First-principles data

When a near-interface V_O–N defect in the Al2O3/GaN(0001) stack (0.8 Å into the amorphous Al2O3 from interface 1, the Ga face, (0001), of GaN against Al2O3) is calculated with TASK (remark: one site in one model; the same calculation in HSE06 missed its lab check), the E(+1/0) − E_V, with E_V of GaN is 0.20 eV and the E(0/-1) − E_V, with E_V of GaN is 0.64 eV.
We ran TASK on an H interstitial near the Si3N4/GaN(1-100) interface (2.2 Å into the GaN from interface 2, bonded to 1 N at charge +1, bonded to 3 Ga at charge -1) (remark: one site in one model; a metastable level in HSE06; its rebonding leaves an atom further out short of a bond; the defect moves or rebonds away from this site; the H stays a proton, with its electrons on the stack's own atoms; the same calculation in HSE06 missed its lab check) and found that its E(+1/0) − E_V, with E_V of GaN is 2.92 eV and its E(0/-1) − E_V, with E_V of GaN is 2.17 eV.